DFT results

According to r²SCAN+rVV10, perovskite yttrium chromite has a bulk modulus B0 of 213 GPa. In the lab, YCrO3 (Pnma) shows a bulk modulus of 208 GPa (GdFeO3-type perovskite, isothermal, from high-pressure compression).

According to r²SCAN, Mo₃TiB₄ (space group No. 38) has a bulk modulus B0 of 300 GPa.

According to r²SCAN+rVV10, RuLaGe (space group No. 129) has a bulk modulus B0 of 80 GPa.

At the r²SCAN level, GaCoFeV (space group No. 216) shows a bulk modulus B0 of 183 GPa.

At the r²SCAN level, Sc4PS3 (space group Pm-3m) shows a bulk modulus B0 of 107 GPa.

At the r²SCAN level, ZrCoGa (space group P-62m) shows a bulk modulus B0 of 144 GPa.

At the r²SCAN level, AlNdGe (space group No. 109) shows a bulk modulus B0 of 83 GPa.

At the r²SCAN level, Mg2SnS4 (space group Pnma) shows a bulk modulus B0 of 55 GPa.

According to r²SCAN, Tm6NpO12 (space group R-3) has a bulk modulus B0 of 160 GPa.

At the r²SCAN level, RhNiGe₂ (space group No. 11) shows a bulk modulus B0 of 160 GPa.

According to r²SCAN+rVV10, AlZn₂AgSe₄ (space group No. 82) has a bulk modulus B0 of 66 GPa.

At the r²SCAN+rVV10 level, Ir₅Sc₃Si₂ (space group No. 127) shows a bulk modulus B0 of 210 GPa.

According to r²SCAN+rVV10, Rh₃Te₄ (space group No. 12) has a bulk modulus B0 of 98 GPa.

According to r²SCAN+rVV10, orthorhombic distrontium silicide has a bulk modulus B0 of 32 GPa.

At the r²SCAN level, Al₂₄RuTi₇ (space group No. 123) shows a bulk modulus B0 of 120 GPa.

At the r²SCAN level, Nb₅ZrC₄ (space group No. 12) shows a bulk modulus B0 of 230 GPa.